Computed values

We ran PBE+D3 on ceria (ceric oxide) (+0.5% (111) biaxial strain) and found that its energy relative to the unstrained cell is 0.440 meV/atom and its mean in-plane stress, positive in tension is 1.034 GPa.
We ran PBEsol on a nanosheet of WSeTe (biaxial strain ε$_{∥}$ = -1.2%) and found that its energy relative to the unstrained cell is 4.023 meV/atom and its mean in-plane stress, positive in tension is -1.662 N/m.
When Sr$_{4}$Bi$_{3}$ (space group I$\bar{4}$3d, #220) (uniaxial ε_[111] = +2.4%, ε$_{⊥}$ = 0) is calculated with PET-MAD-S 1.6 (machine-learned potential), the energy relative to the unstrained cell is 2.889 meV/atom and the uniaxial stress, positive in tension is 1.027 GPa.
We ran PBE on spinel cadmium indium oxide (+1.6% (001) biaxial strain) and found that its energy relative to the unstrained cell is 2.854 meV/atom and its mean in-plane stress, positive in tension is 2.071 GPa.
We ran PBE on HfZrNb$_{2}$O$_{8}$ (space group P$\bar{4}$m2, #115) (+1.5% (001) biaxial strain) and found that its energy relative to the unstrained cell is 8.169 meV/atom and its mean in-plane stress, positive in tension is 8.091 GPa.
We ran PBE on Mg$_{3}$Al$_{2}$N$_{4}$ (space group C2/c, #15) (uniaxial ε_[001] = +3%, ε$_{⊥}$ = 0) and found that its energy relative to the unstrained cell is 5.313 meV/atom and its uniaxial stress, positive in tension is 5.614 GPa.
We ran SevenNet-0 (machine-learned potential) on CdZnSeTe (space group P3m1, #156) (uniaxial ε_[11$\bar{2}$0] = +1.6%, ε$_{⊥}$ = 0) and found that its energy relative to the unstrained cell is 1.366 meV/atom and its uniaxial stress, positive in tension is 0.915 GPa.
When Al3V3N8 (space group P-6) (+0.75% shear strain between [1-100] and [0001]) is calculated with LDA, the energy relative to the unstrained cell is 0.095 meV/atom and the shear stress is 0.324 GPa.
We ran PBE on chalcopyrite copper gallium ditelluride (-0.8% (001) biaxial strain) and found that its energy relative to the unstrained cell is 0.737 meV/atom and its mean in-plane stress, positive in tension is -0.539 GPa.
When TiNbN$_{2}$ (space group P4/mmm, #123) (uniaxial strain ∥ [001]: -1.6%) is calculated with PBE, the energy relative to the unstrained cell is 4.910 meV/atom and the uniaxial stress, positive in tension is -10.25 GPa.
We ran CHGNet 0.3.0 (machine-learned potential) on La$_{2}$SO$_{6}$ (space group C2/c, #15) (-0.8% (010) biaxial strain) and found that its energy relative to the unstrained cell is 0.589 meV/atom and its mean in-plane stress, positive in tension is -0.823 GPa.
When Cu$_{4}$In$_{3}$Sn (space group Pmm2, #25) (uniaxial strain ∥ [001]: -2.4%) is calculated with PBE (remark: doubtful), the energy relative to the unstrained cell is 3.452 meV/atom.
When a nanosheet of In$_{2}$SeS (biaxial strain ε$_{∥}$ = +1%) is calculated with PBE, the energy relative to the unstrained cell is 0.911 meV/atom and the mean in-plane stress, positive in tension is 0.663 N/m.
When Li$_{2}$TaNbO$_{6}$ (space group R3, #146) (+1% (0001) biaxial strain) is calculated with SevenNet-l3i5 (machine-learned potential), the energy relative to the unstrained cell is 1.389 meV/atom and the mean in-plane stress, positive in tension is 1.986 GPa.
We ran PET-OMAD-S (machine-learned potential) on Mg3ZnO4 (space group P3m1) (+3% biaxial strain in the (11-20) plane, other dimensions held) and found that its energy relative to the unstrained cell is 16.88 meV/atom and its mean in-plane stress, positive in tension is 7.211 GPa.
When Bi$_{3}$SbTe$_{6}$ (space group R3m, #160) (-1.5% biaxial strain in (0001), no Poisson relaxation) is calculated with r²SCAN+D3(BJ), the energy relative to the unstrained cell is 4.618 meV/atom and the mean in-plane stress, positive in tension is -1.462 GPa.
When WMoS$_{2}$Se$_{2}$ (space group P$\bar{3}$m1, #164) (uniaxial strain ∥ [1$\bar{1}$00]: +1%) is calculated with PET-MAD-S 1.6+D3(BJ) (machine-learned potential), the energy relative to the unstrained cell is 1.202 meV/atom and the uniaxial stress, positive in tension is 1.953 GPa.
We ran PBE on a nanosheet of BiAsSe$_{2}$Te (biaxial strain ε$_{∥}$ = -2%) and found that its energy relative to the unstrained cell is 6.871 meV/atom and its mean in-plane stress, positive in tension is -1.866 N/m.
We ran MACE-MPA-0+D3(BJ) (machine-learned potential) on In₄TeSeS₂ (space group P3m1) (+3% biaxial strain parallel to (0001)) and found that its energy relative to the unstrained cell is 11.92 meV/atom and its mean in-plane stress, positive in tension is 2.008 GPa.
When GaAl5Sb3As3 (space group Pm) (+1% uniaxial strain along [001]) is calculated with PET-MAD-S 1.6+D3(BJ) (machine-learned potential), the energy relative to the unstrained cell is 0.839 meV/atom and the uniaxial stress, positive in tension is 1.055 GPa.
When Co$_{3}$Ni$_{2}$Si$_{10}$ (space group Immm, #71) (-3% biaxial strain in (100), no Poisson relaxation) is calculated with SevenNet-l3i5 (machine-learned potential), the energy relative to the unstrained cell is 31.54 meV/atom and the mean in-plane stress, positive in tension is -14.27 GPa.
We ran AM05 on Cd$_{4}$S$_{3}$Se (space group Amm2, #38) (uniaxial strain ∥ [010]: +3%) and found that its energy relative to the unstrained cell is 3.288 meV/atom and its uniaxial stress, positive in tension is 1.359 GPa.
We ran MACE-MPA-0 (machine-learned potential) on HfZrTi$_{2}$O$_{8}$ (space group P422, #89) (uniaxial strain ∥ [110]: -4.5%) and found that its energy relative to the unstrained cell is 9.561 meV/atom and its uniaxial stress, positive in tension is -6.568 GPa.
We ran rigid-ion Morse (force field) on Ba$_{3}$SnTi$_{2}$O$_{9}$ (space group P4/mmm, #123) (+0.5% (100) biaxial strain) and found that its energy relative to the unstrained cell is 0.503 meV/atom and its mean in-plane stress, positive in tension is 1.208 GPa.
When In2Ga3As5 (space group R3m) (+3% biaxial strain in the (0001) plane) is calculated with PBEsol, the energy relative to the unstrained cell is 16.84 meV/atom and the mean in-plane stress, positive in tension is 3.527 GPa.
We ran PBEsol on copper silver sulfide (space group Cmcm, #63) (uniaxial strain ∥ [100]: -2.4%) and found that its energy relative to the unstrained cell is 2.166 meV/atom and its uniaxial stress, positive in tension is -1.568 GPa.
When CdZn$_{2}$O$_{3}$ (space group Cm, #8) (applied [100]–[010] shear of +0.75%) is calculated with PBEsol, the energy relative to the unstrained cell is 0.060 meV/atom and the shear stress is 0.200 GPa.
We ran MACE-MPA-0 (machine-learned potential) on WMo (space group Cmmm, #65) (-3% biaxial strain in (100), no Poisson relaxation) and found that its energy relative to the unstrained cell is 79.38 meV/atom and its mean in-plane stress, positive in tension is -29.10 GPa.
When Ge5Si9 (space group R3m) (-1.5% biaxial strain in the (10-10) plane) is calculated with PBE, the energy relative to the unstrained cell is 5.551 meV/atom and the mean in-plane stress, positive in tension is -2.812 GPa.
When W$_{2}$Mo$_{2}$SSe$_{7}$ (space group P3m1, #156) (-2.4% (0001) biaxial strain) is calculated with PBE+D3(BJ), the energy relative to the unstrained cell is 17.61 meV/atom and the mean in-plane stress, positive in tension is -6.177 GPa.
We ran PBE on zinc-blende SiGe (-0.75% (001) biaxial strain) and found that its energy relative to the unstrained cell is 1.143 meV/atom and its mean in-plane stress, positive in tension is -1.117 GPa.
When VCoSi (space group F$\bar{4}$3m, #216) (+1% (001) biaxial strain) is calculated with PBEsol, the energy relative to the unstrained cell is 2.969 meV/atom and the mean in-plane stress, positive in tension is 3.667 GPa.